With r2SCAN+rVV10, we obtain for LiBeBr3 in C2/c, #15 a ρ of 3.75 g/cm³, an energy relative to the most stable decomposition products of 26 meV/atom and a cohesion energy of 3.35 eV atom⁻¹.
Calculations on Mg(ClO2)2 in P2_1/c, #14 with r2SCAN+rVV10 yield a ρ of 2.75 g/cm³, an energy relative to the most stable decomposition products of 215 meV/atom and a cohesion energy of 3.04 eV atom⁻¹.
Calculations on NaScAs2O7 in C2, #5 (spin polarization neglected) with DFT (r2SCAN) yield a ρ of 3.81 g/cm³ and a cohesion energy of 4.91 eV atom⁻¹.
With r2SCAN+rVV10, we obtain for Na2Au in I4/mmm, #139 a ρ of 5.89 g/cm³, an energy relative to the most stable decomposition products of 66 meV/atom, a cohesion energy of 2.19 eV atom⁻¹ and a N(E_F) of 0.28 per eV per atom.
Calculations on KNb3S6 in P2_1/m, #11 with DFT-PBEsol yield a ρ of 3.63 g/cm³ and a N(E_F) of 0.46 per eV per atom.
With DFT (r2SCAN), we obtain for NaPbP in P63mc a ρ of 5.32 g/cm³, an energy relative to the most stable decomposition products of 8 meV/atom and a cohesion energy of 2.76 eV atom⁻¹.
With DFT (r2SCAN), we obtain for KTa4O9F3 in P2_13, #198 a ρ of 5.42 g/cm³, an energy relative to the most stable decomposition products of 23 meV/atom and a cohesion energy of 6.76 eV atom⁻¹.
With DFT (r2SCAN), we obtain for Ba2Cd3P in R32, #155 a ρ of 5.00 g/cm³, an energy relative to the most stable decomposition products of 74 meV/atom, a cohesion energy of 2.37 eV atom⁻¹ and a N(E_F) of 0.27 per eV per atom.
Calculations on BaGa2Te4 in Cccm, #66 with DFT (r2SCAN) yield a ρ of 5.18 g/cm³, an energy relative to the most stable decomposition products of -50 meV/atom and a cohesion energy of 3.35 eV atom⁻¹.
With DFT (r2SCAN), we obtain for LiAl(SO4)2 in C2/m, #12 a ρ of 2.90 g/cm³, an energy relative to the most stable decomposition products of 18 meV/atom and a cohesion energy of 4.82 eV atom⁻¹.
With DFT (r2SCAN), we obtain for KInO2 in P6_3/mmc, #194 a ρ of 5.34 g/cm³, an energy relative to the most stable decomposition products of -116 meV/atom and a cohesion energy of 4.05 eV atom⁻¹.
With DFT (r2SCAN), we obtain for LuCoSi in Pnma, #62 a ρ of 9.24 g/cm³, an energy relative to the most stable decomposition products of -26 meV/atom, a cohesion energy of 5.29 eV atom⁻¹ and a N(E_F) of 0.58 per eV per atom.
With r2SCAN+rVV10, we obtain for Ba2NI in P63/mmc a ρ of 5.64 g/cm³, an energy relative to the most stable decomposition products of -30 meV/atom and a cohesion energy of 3.99 eV atom⁻¹.
Calculations on HoTl4In5 in Cmmm with DFT (r2SCAN) yield a ρ of 9.39 g/cm³, an energy relative to the most stable decomposition products of 36 meV/atom and a N(E_F) of 0.37 per eV per atom.
Calculations on MoO3 in R3c, #161 with r2SCAN+rVV10 yield a ρ of 4.66 g/cm³, an energy relative to the most stable decomposition products of 16 meV/atom and a cohesion energy of 5.72 eV atom⁻¹. Measurements on MoO3 (Pnma) find a density of 4.696 g/cm³ (299 K). Measurements on MoO3 (rhombic, Pnma) find a cohesive energy of 5.5367 eV per atom (0 K).
Calculations on TiRuSi in Pnma with r2SCAN+rVV10 yield a ρ of 6.84 g/cm³, an energy relative to the most stable decomposition products of 58 meV/atom, a cohesion energy of 6.35 eV atom⁻¹ and a N(E_F) of 0.22 per eV per atom.